Calculated properties

a near-interface V_Si for SiO₂ on polar-face 4H-SiC (model 4) (6.4 Å deep in 4H-SiC from interface 2, SiO₂ on the (0001̄) C face, 4-fold C-coordinated site) was studied in HISS (remark: one site in one model; the defect moves or rebonds away from this site; a broken-symmetry spin state; the same calculation in HSE06 missed its lab check), where its E_t − E_v (+1/0), 4H-SiC equals 2.30 eV and its E_t − E_v (0/-1), 4H-SiC equals 2.10 eV. Within optB88-vdW//rev-vdW-DF2, the reaction 7 Al(CH3CH(CH2)CH3)3(g) + 2 Ni(CH2CHCH2)Cp(g) → Ni2Al3(s) + 2 Al(CH3CH(CH2)CH3)2(CH2CHCH2)(g) + 2 AlCp(g) + 17 CH3C(CH2)CH3(g) + 17/2 H2(g) (remark: this method missed its lab check, putting depositions too far uphill) is found to have a ΔE_elec of reaction of 9.34 eV, a ΔG_rxn (200 °C, each gas at 1 bar) of -7.46 eV, a ΔG_rxn (300 °C, each gas at 1 bar) of -10.45 eV and a ΔG_rxn (400 °C, each gas at 1 bar) of -13.44 eV. Cleavage fracture on (110) planes in NiSi (nickel monosilicide) (space group Pnma, orthorhombic) (MnP type, b < a < c, corrugated cleavage with the two halves interlocking by 0.40 Å, Si-terminated on both sides) was studied in r²SCAN (remark: this cut was chosen for its relaxed work, and a flat one may break fewer bonds), where its decohesion stress at 1.4 Å opening without atomic relaxation equals 17.8 GPa, its decohesion stress at 1.9 Å opening without atomic relaxation equals 9.88 GPa, its decohesion stress at 2.6 Å opening without atomic relaxation equals 4.21 GPa and its decohesion stress at 3.6 Å opening without atomic relaxation equals 1.32 GPa. Si-doped InSb (F-43m, 9.0×10²⁰ cm⁻³, 6.25% of In sites substituted) (neutral dopants in a periodic supercell, lattice constants fixed at the undoped r2SCAN+rVV10 values, without SOC) was studied in TASK on r2SCAN geometries (remark: not checked against measurements), where its theoretical forbidden energy gap of the dopant-free host equals 0.403 eV.